Computed values

We ran PBEsol on Ca2LaY in No. 99 and found that its elastic Debye temperature is 197.0 K.
We ran GAM on MgHg3SeTe3 in No. 25 and found that its elastic Debye temperature is 141.9 K.
We ran PET-OMAD-S (machine-learned potential) on In4AgAu7Bi2Sb2 in No. 8 and found that its elastic Debye temperature is 120.7 K.
When W4Mo2C3 in No. 8 is calculated with PBEsol, the elastic Debye temperature is 496.8 K.
When Sc8Si4Te3Se in R-3m is calculated with PET-OMat-S (machine-learned potential), the elastic Debye temperature is 350.8 K.
When K4Pd2Te3Se in Cm is calculated with HSE06, the elastic Debye temperature is 142.1 K.
When CsCuCdSeS in No. 12 is calculated with PBEsol, the elastic Debye temperature is 134.8 K.
We ran PET-MAD-S 1.6 (machine-learned potential) on Ti3Cu2AgS8 in R-3m and found that its elastic Debye temperature is 342.1 K.
We ran PBEsol on BeCu2Br4 in No. 121 and found that its elastic Debye temperature is 198.0 K.
We ran PBEsol on RbBeF3 in P212121 and found that its elastic Debye temperature is 246.9 K.
We ran PBEsol on Zr6N2O in No. 58 and found that its elastic Debye temperature is 476.1 K.
We ran SevenNet-l3i5 (machine-learned potential) on Ni3Ag5 in No. 65 and found that its elastic Debye temperature is 264.1 K.